r²SCAN predicts that Sm₃SbO₇ in Cmcm (remark: without LO-TO splitting) has a maximum zone-center phonon frequency (no LO-TO splitting) of 757 cm⁻¹.
r²SCAN gives Ca2V2O7 in P-1 (remark: without LO-TO splitting) a maximum zone-center phonon frequency (no LO-TO splitting) of 945 cm⁻¹.